First-principles data

Formula	Space group	Case	Functional	Remark	Result
cubic PbZrO3	Pm-3m	-	SevenNet-0 (machine-learned potential)	without LO-TO splitting	ω_max(Γ) 514 cm-1
Mn₂OS	R3̄m, No. 166	ferromagnetic (101̄0) planes stacked antiferromagnetically	LDA (VWN)	-	net spin moment 0.0 μ_B/atom
TiMo2ReS8	P3m1	on the lattice of ZrMo2ReS8	r²SCAN	-	largest local spin magnetic moment μ_spin 0.636 Bohr magnetons
GaB₂Sb₂P	Amm2, No. 38	-	r2SCAN+rVV10	-	heat of formation 0.5 eV per atom